According to SCAN, a sheet of Al6Se5S (remark: doubtful) has an effective mass of electrons of 0.51 m_e.
At the DFT-PBEsol level, Pb2TiSnO6 (Pmm2, no. 25) shows an effective mass of electrons of 0.59 m_e.
At the DFT-PBEsol level, ordered Cd0.75Hg0.25S (P3m1, no. 156) shows an effective mass of electrons of 0.07 m_e.
At the DFT-PBE level, cubic SnO2 (Pa-3, no. 205) (at 2 GPa) shows an effective mass of electrons of 0.13 m_e. Experiment gives SnO2 (P42/mnm) at ambient pressure an electron mass of 0.3 m_e (density-of-states).
According to DFT-PBEsol, Ga2In3AlN6 (Amm2, no. 38) has an effective mass of electrons of 0.26 m_e.
According to DFT-PBEsol, ordered Sn0.5Si0.5O2 (P21, no. 4) (strained +1.8% in shear between [100] and [010]) has an effective mass of electrons of 0.53 m_e.
According to DFT-PBE, cubic HfO2 (Fm-3m, no. 225) has an effective mass of electrons of 0.85 m_e.
According to LDA+U, Sr2TiSnO6 (I4/m, no. 87) has an effective mass of electrons of 0.54 m_e.
At the DFT-r2SCAN level, Ba2AlTaO6 (P4/mmm, no. 123) (remark: doubtful) shows an effective mass of electrons of 0.44 m_e.
At the DFT-PBEsol level, MnBiS2Cl (C2/m, no. 12) (under biaxial strain of +3% in the (001) plane) shows an effective mass of electrons of 0.57 m_e.
At the DFT-PBE level, ordered Cd0.5Zn0.5S (P-4m2, no. 115) shows an effective mass of electrons of 0.14 m_e.
According to PW91, ScTaO4 (Cmc21, no. 36) has an effective mass of electrons of 2.10 m_e.
According to DFT-r2SCAN, MgSO4 (Cmcm, no. 63) (under biaxial strain of -0.5% in the (001) plane) has an effective mass of electrons of 0.50 m_e.
According to DFT-r2SCAN, K2TaNbO6 (P4mm, no. 99) (remark: doubtful) has an effective mass of electrons of 0.44 m_e.
According to LAK, Li2NbBiO6 (R3, no. 146) has an effective mass of electrons of 0.70 m_e.
At the PBEsol+U level, CaTiO3 (Pm-3m, no. 221) (constrained to the PbTiO3 lattice) shows an effective mass of electrons of 0.62 m_e.